First-principles data

Within LDA, Li2AuSb (F-43m) (on the lattice of Li2AgSb) is found to have a D(E) averaged from about 0.2 eV below to about 0.2 eV above EF of 0.091 states/eV per atom. Within r²SCAN, Ti6BSi2 (P-62m) is found to have an E_form of -0.7 eV per atom. lanthanum orthotantalate (LaTaO4) (P-4m2) (on the lattice of LuTaO4) was studied in AM05, where its average electron effective mass equals 0.71 m0. Li3AlAs2Mo2O14 (P-1) (-2.4% uniaxial strain along [001]) was studied in SevenNet-0+D3(BJ) (machine-learned potential), where its E_strained − E_unstrained equals 2.110 meV per atom and its tension-positive uniaxial stress equals -2.494 GPa. ScGaO3 (R32) was studied in B3LYP+D3(BJ), where its calculated smallest direct gap equals 5.789 eV. Ge3HfO8 (Immm) was studied in PET-MAD-S 1.6 (machine-learned potential), where its mean atomic volume equals 10 A^3/atom. Si2CGe (P3m1) was studied in PW91 (remark: doubtful: it includes the strain energy of another functional's geometry), where its E_form equals 0.4 eV per atom. Within GGA-PBE, Ca2ZrRuO6 (C2/m) is found to have an E_form of -2.6 eV per atom. Within PET-OMat-S (machine-learned potential), FeMn2CSn (P4/mmm) is found to have a mean atomic volume of 12 A^3/atom. ZrTi2CrC4 (C2/m) was studied in GGA-PBEsol, where its a equals 10.15 angstrom, its unit-cell parameter b equals 3.087 angstrom, its c equals 5.286 angstrom, its theoretical density equals 5.830 g/cm³, its mean nearest-neighbour distance equals 2.134 angstrom and its cell angle beta (conventional cell) equals 99.41 degrees. Within LDA, Ag3In3Bi2 (Pm) (at 1.5 GPa) is found to have a D(E) averaged from about 0.2 eV below to about 0.2 eV above EF of 0.388 states/eV per atom. Within PET-MAD-S 1.6 (machine-learned potential), PbGe5 (P2_1) is found to have an E_form of 0.3 eV per atom. Sb2Se2Te (R-3m) was studied in GW (G0W0@PBE), where its calculated smallest direct gap equals 0.309 eV. Within rSCAN, a two-dimensional (2D) nanosheet of AsSbSeTe2 (remark: doubtful) is found to have an ionization potential (IP) of 4.9 eV. CrMnS2 (Imm2) was studied in GGA-PBE, where its D(E) averaged from about 0.2 eV below to about 0.2 eV above EF equals 0.559 states/eV per atom, its spin polarisation of the electronic states near the Fermi level equals -1.62 % and its maximum spin magnetic moment on a single atom equals 3.678 μB. D023 hafnium trialuminide (+2% biaxial strain in the (110) plane) was studied in r²SCAN, where its D(E) averaged from about 0.2 eV below to about 0.2 eV above EF equals 0.263 states/eV per atom, its E_strained − E_unstrained equals 11.36 meV per atom and its mean in-plane stress (negative in compression) equals 5.198 GPa. Within PBE+D3(BJ), ordered InTe0.25Se0.375S0.375 (P3m1) (+0.8% uniaxial strain along [1-100]) is found to have a mean atomic volume of 30 A^3/atom. Within GW (G0W0@PBE), rutile titania (+2% uniaxial strain along [001], other dimensions held) is found to have a calculated energy gap of 3.0 eV. Experiment gives unstrained TiO2 (rutile, P42/mnm) a band gap of 3.0 eV. Within r²SCAN, Zr2Nb3C2N3 (I4mm) (+3% biaxial strain in the (100) plane) is found to have a mean atomic volume of 12 A^3/atom. Within SevenNet-l3i5 (machine-learned potential), LiBaAs (P-6m2) (-2.4% biaxial strain in the (0001) plane) is found to have a lowest zone-center optical phonon frequency (negative if imaginary) of 67.36 cm^-1. Within GGA-PBEsol, Sr2InMnO5F (Pmmm) (remark: not the ground state) is found to have a Voigt–Reuss–Hill shear modulus of 71.88 GPa, a VRH Young's modulus of 183.7 GPa, a maximum spin magnetic moment on a single atom of 2.353 μB, a ν_VRH of 0.278, a longitudinal sound speed in the polycrystalline material of 6.358 km/s and a S-wave velocity of the polycrystalline material of 3.527 km/s. rock-salt tin monophosphide was studied in PBE+D3 (remark: doubtful: it includes the strain energy of another functional's geometry), where its E_form equals -0.1 eV per atom. Within r²SCAN, AlBN2 (R3m) (+2% biaxial strain in the (0001) plane) is found to have an a of 2.909 angstrom, a c of 13.89 angstrom, a theoretical density of 3.220 g/cm³, a mean nearest-neighbour distance of 1.655 angstrom, a shortest center-to-vertex distance in the Al coordination polyhedron of 1.821 angstrom and a maximum distance from Al to its first-shell neighbors of 1.872 angstrom. NbHf2C2N (P3m1) was studied in GGA-PBEsol, where its theoretical density equals 11.67 g/cm³, its mean nearest-neighbour distance equals 2.240 angstrom, its a equals 3.204 angstrom, its c equals 7.809 angstrom and its mean distance d_avg of the 6 nearest atoms from the Nb site equals 2.239 angstrom. GeSc2Se2Te2 (I-4m2) (-2.4% biaxial strain in the (001) plane) was studied in GGA-PBE, where its E_strained − E_unstrained equals 14.26 meV per atom and its mean in-plane stress (negative in compression) equals -3.778 GPa. A sheet of WMo3SSe7 was studied in GGA-PBE, where its directional harmonic mean hole mass ⟨1/mh*⟩⁻¹ equals 0.581 m0. A two-dimensional (2D) nanosheet of CaH2O2 was studied in LDA+U, where its electron affinity equals 1.4 eV. Within vdW-DF-cx, MnPt3 (Pm-3m) (on the lattice of MnNi3) is found to have a net magnetization of 0.9 Bohr magnetons per atom. In experiments on unstrained MnPt3 (Cu3Au type, Pm-3m), the saturation moment per atom is 1.01 μB (0 K, ordered state). YVO3 (Imma) was studied in GGA-PBEsol, where its a equals 5.373 angstrom, its unit-cell parameter b equals 7.698 angstrom, its c equals 5.361 angstrom, its theoretical density equals 5.626 g/cm³ and its mean nearest-neighbour distance equals 2.022 angstrom. Within GGA-PBE, BaTiTe2H2 (Pmm2) (+2.25% biaxial strain in the (100) plane) (remark: without LO-TO splitting) is found to have a highest optical phonon frequency at Γ of 1261 cm^-1. ordered PbSe0.5Te0.5 (P4mm) (+0.5% uniaxial strain along [001]) was studied in r²SCAN, where its mean atomic volume equals 33 A^3/atom. Within GGA-PBE, In2AlSbAs2 (Imm2) is found to have a mean atomic volume of 30 A^3/atom.